Simulation summary

| formula | space group | system | method | result |
|---|---|---|---|---|
| delafossite CuAlO2 | R-3m | - | PBEsol+SOC | theoretical width of the largest electronic gap close to EF 1.928 eV; theoretical electronic gap between occupied and empty levels 1.928 eV |
| K2CsBr3 | No. 164 | neutral cesium-on-potassium antisite defect, calculated in a cell of 24 atoms | HISS | theoretical width of the largest electronic gap close to EF 6.023 eV; theoretical electronic gap between occupied and empty levels 6.023 eV |
| Rb3OI | No. 221 | chlorine at the iodine position, on 1 of 7 sublattice sites | HSE | theoretical width of the largest electronic gap close to EF 1.704 eV; theoretical electronic gap between occupied and empty levels 1.704 eV |
| In2Ga4Te5Se | - | Sb substituting for Te (site 3 of 5) in a sheet, 1 in 15 | HSE12 | theoretical width of the largest electronic gap close to EF 1.685 eV; net μ_spin per cell 1 μ_B; largest atomic spin magnetic moment 0.283 μ_B |